DFT results

C11H10BrN3O in P-1, no. 2
functional: r²SCAN+rVV10 shifted to the HSE06 gap
onset of direct absorption at 1 per μm: 4.35 eV
calculated onset above band gap: 0.01 eV
onset of direct absorption at 10 per μm: 4.36 eV
direct absorption at 589 nm: 0.00 per μm
efficiency of an ideal solar cell 0.5 μm thick by direct absorption: 0.0 %

NpBr3 in Cmcm
functional: r²SCAN+rVV10 shifted to the HSE06 gap
onset of direct absorption at 1 per μm: 3.07 eV
calculated onset above band gap: 0.06 eV
onset of direct absorption at 10 per μm: 3.13 eV
direct absorption at 589 nm: 0.00 per μm
efficiency of an ideal solar cell 0.5 μm thick by direct absorption: 3.7 %